orthorhombic BrF8OP [Pna21, orthorhombic] by r²SCAN+rVV10 → density 3.21 g/cm³, energy above competing phases 18 meV/atom, cohesive energy 3.24 eV/atom
Ruddlesden-Popper Sr3Fe2O6 [I4/mmm] by r2SCAN → density 5.18 g/cm³, energy above competing phases -25 meV/atom, cohesive energy 5.41 eV/atom
tetragonal GeSe4Y5 [I4/m, tetragonal] by r2SCAN → density 5.69 g/cm³, energy above competing phases 0 meV/atom, cohesive energy 5.37 eV/atom, states at Fermi level 0.39 per eV per atom
orthorhombic thulium manganite by r²SCAN+U → density 8.20 g/cm³, energy above competing phases 30 meV/atom